Calculated properties

Q: What does HSE06 give for a Hg dopant on an Al site in corundum (aluminum oxide) (total magnetization (μB): 1 for q = 0, 0 for q = -1) (remark: the carrier changes its orbital on the way; from an extrapolated curve; such barriers missed their lab check, and real ones can be far lower)?
A: The classical capture barrier from the configuration-coordinate curves (hole capture at charge -1) is 0.13 eV.

Task: estimate the HISS result for O on C's site next to Sc on Si's site in 4H-SiC [P63mc] (on the hexagonal site of C and the quasi-cubic site of Si, net spin 0 μB at charge +1 and 1 μB at charge 0) (remark: the carrier changes its orbital on the way; from an extrapolated curve; such barriers missed their lab check, and real ones can be far lower).
Answer: classical capture barrier from the configuration-coordinate curves (electron capture at charge +1) 0.03 eV, Marcus capture barrier (electron capture at charge +1) 0.02 eV and Marcus capture barrier (hole capture at charge 0) 0.50 eV

Task: estimate the HISS result for a Pd dopant on an In site in zinc-blende indium(III) phosphide (total magnetization (μB): 3 for q = 0, 2 for q = -1) (remark: the spin is unsure; from an extrapolated curve; such barriers missed their lab check, and real ones can be far lower).
Answer: classical capture barrier from the configuration-coordinate curves (electron capture at charge 0) 0.72 eV

Task: estimate the DD-r2SCAN result for a Ta dopant on a Ga site in zinc-blende gallium(III) arsenide (total magnetization (μB): 0 for q = +2, 1 for q = +1) (remark: from an extrapolated curve; such barriers missed their lab check, and real ones can be far lower).
Answer: classical capture barrier from the configuration-coordinate curves (electron capture at charge +2) 2.37 eV

Q: What does HSE06 give for a Ga vacancy paired with a Ca dopant on a Ga site in wurtzite gallium(III) nitride [P63mc] (total magnetization (μB): 2 for q = +2, 1 for q = +1) (remark: the same atoms are lower as another defect; such barriers missed their lab check, and real ones can be far lower)?
A: The classical capture barrier from the configuration-coordinate curves (hole capture at charge +1) is 0.03 eV and the Marcus capture barrier (hole capture at charge +1) is 0.02 eV.

Task: estimate the HISS result for a Mg dopant on a Zr site in monoclinic zirconium dioxide [P21/c] (total magnetization (μB): 2 for q = +2, 1 for q = +1) (remark: the same atoms are lower as another defect; the carrier changes its orbital on the way; the host also self-traps holes; from an extrapolated curve; such barriers missed their lab check, and real ones can be far lower).
Answer: classical capture barrier from the configuration-coordinate curves (hole capture at charge +1) 0.07 eV

Q: What does HSE06 give for Sn on In's site next to W on In's site in InGaZnO4 [P2/m] (with its cations ordered, on the In site with 6 O neighbours at a mean 2.19 Å and the In site with 6 O neighbours at a mean 2.19 Å, net spin 1 μB at charge +3 and 2 μB at charge +2, in a metastable form at charge +3) (remark: the pair isn't bound at some charges; from an extrapolated curve; such barriers missed their lab check, and real ones can be far lower)?
A: The classical capture barrier from the configuration-coordinate curves (hole capture at charge +2) is 0.44 eV.

Task: estimate the r2SCAN result for an Os dopant on a Ga site in monoclinic gallium(III) oxide (6-fold O-coordinated Ga site, mean distance 2.00 Å, total magnetic moment 2 μB for q = +1 and 1 μB for q = 0) (remark: such barriers missed their lab check, and real ones can be far lower).
Answer: classical capture barrier from the configuration-coordinate curves (electron capture at charge +1) 0.05 eV and Marcus capture barrier (electron capture at charge +1) 0.05 eV

Q: What does r2SCAN give for an O vacancy paired with a Mg dopant on a Hf site in baddeleyite-type hafnia (3-fold Hf-coordinated O site, mean distance 2.08 Å, total magnetic moment 1 μB for q = +1 and 0 μB for q = 0) (remark: one charge is never the lowest (negative U); the host also self-traps holes; from an extrapolated curve; such barriers missed their lab check, and real ones can be far lower)?
A: The classical capture barrier from the configuration-coordinate curves (hole capture at charge 0) is 0.22 eV and the Marcus capture barrier (hole capture at charge 0) is 0.24 eV.

Q: What does r2SCAN give for a Ni dopant on a Ti site in rutile (titania) (total magnetization (μB): 1 for q = -1, 2 for q = -2) (remark: the carrier changes its orbital on the way; depends on the cell's size; the host also self-traps holes; from an extrapolated curve; such barriers missed their lab check, and real ones can be far lower)?
A: The classical capture barrier from the configuration-coordinate curves (hole capture at charge -2) is 0.03 eV.

Q: What does DD-r2SCAN give for a Cr interstitial defect paired with Zn at a substitutional site in silicon-I (total magnetization (μB): 4 for q = 0, 5 for q = -1) (remark: from an extrapolated curve; such barriers missed their lab check, and real ones can be far lower)?
A: The classical capture barrier from the configuration-coordinate curves (electron capture at charge 0) is 0.19 eV.

Q: What does HISS give for an Al vacancy paired with a C dopant on a N site in wurtzite aluminum nitride [P63mc] (total spin moment of 0 μB in the 0 charge state and 1 μB in the -1 charge state, with a metastable structure in the -1 charge state) (remark: it has rearranged away from the named sites; one charge is never the lowest (negative U); the same atoms are lower as another defect; such barriers missed their lab check, and real ones can be far lower)?
A: The classical capture barrier from the configuration-coordinate curves (electron capture at charge 0) is 0.36 eV and the Marcus capture barrier (electron capture at charge 0) is 0.27 eV.

Task: estimate the DD-r2SCAN result for an As vacancy in cubic aluminum arsenide (total magnetization (μB): 1 for q = 0, 0 for q = -1) (remark: one charge is never the lowest (negative U); such barriers missed their lab check, and real ones can be far lower).
Answer: classical capture barrier from the configuration-coordinate curves (electron capture at charge 0) 0.05 eV, Marcus capture barrier (electron capture at charge 0) 0.06 eV and Marcus capture barrier (hole capture at charge -1) 0.33 eV

Q: What does r2SCAN give for S at a substitutional site paired with Al at a substitutional site in diamond-cubic germanium (total magnetization (μB): 1 for q = 0, 0 for q = -1) (remark: it has rearranged away from the named sites; one charge would lose its carrier to a band; depends on the cell's size; one vibration describes it poorly; such barriers missed their lab check, and real ones can be far lower)?
A: The classical capture barrier from the configuration-coordinate curves (electron capture at charge 0) is 0.18 eV.

Q: What does HISS give for a Mn dopant on a Hf site in hafnon (hafnium orthosilicate) (total magnetization (μB): 5 for q = +2, 4 for q = +1) (remark: the spin is unsure; one vibration describes it poorly; the carrier changes its orbital on the way; from an extrapolated curve; such barriers missed their lab check, and real ones can be far lower)?
A: The classical capture barrier from the configuration-coordinate curves (hole capture at charge +1) is 0.20 eV and the Marcus capture barrier (hole capture at charge +1) is 0.17 eV.

Task: estimate the r2SCAN result for a P dopant on a Si site paired with a C dopant on an O site in alpha-quartz silicon dioxide (total magnetization (μB): 0 for q = +3, 1 for q = +2) (remark: one charge is never the lowest (negative U); the pair isn't bound at some charges; an unsure charge correction; one vibration describes it poorly; such barriers missed their lab check, and real ones can be far lower).
Answer: classical capture barrier from the configuration-coordinate curves (hole capture at charge +2) 0.44 eV and Marcus capture barrier (hole capture at charge +2) 0.34 eV